Calculated properties

Crystal	Space group	System	Functional	Remark	Result
FeNiB2	I-4m2	+2.4% biaxial strain in the (100) plane	GGA-PBE	-	average DOS within approximately ±0.2 eV of the Fermi level 0.593 states/eV per atom; spin polarisation of the electronic states near the Fermi level -22.83 %; maximum site-projected spin moment 1.379 μ_B; strain energy 10.84 meV atom⁻¹; average in-plane normal stress (+ tensile, − compressive) 8.938 GPa
cubic perovskite SrRuO$_3$	-	-	MS2	doubtful	average DOS within approximately ±0.2 eV of the Fermi level 0.235 states/eV per atom
hcp Mo	-	-	GGA-PBEsol	-	average DOS within approximately ±0.2 eV of the Fermi level 1.283 states/eV per atom; average Fermi velocity 5.257 10⁵ m/s
tetragonal Pb$_4$C$_3$Ge	P$\bar{4}$m2	at p = 2 GPa	LDA	doubtful	average DOS within approximately ±0.2 eV of the Fermi level 0.165 states/eV per atom
Au	C2/m	-	WC	-	average DOS within approximately ±0.2 eV of the Fermi level 0.290 states/eV per atom; average Fermi velocity 12.57 10⁵ m/s
tetragonal Pt$_2$NI	P$\bar{4}$m2	-	SCAN	-	average DOS within approximately ±0.2 eV of the Fermi level 0.378 states/eV per atom; average Fermi velocity 2.642 10⁵ m/s
monoclinic Pt$_3$PdGeSi$_3$	Pm	ε_[010] = +1%, uniaxial	GGA-PBEsol	-	average DOS within approximately ±0.2 eV of the Fermi level 0.240 states/eV per atom; strain energy 0.599 meV atom⁻¹; uniaxial stress σ (positive in tension) 1.320 GPa
SnZnTe2	P4mm	-	vdW-DF-cx	-	average DOS within approximately ±0.2 eV of the Fermi level 0.430 states/eV per atom; average Fermi velocity 5.660 10⁵ m/s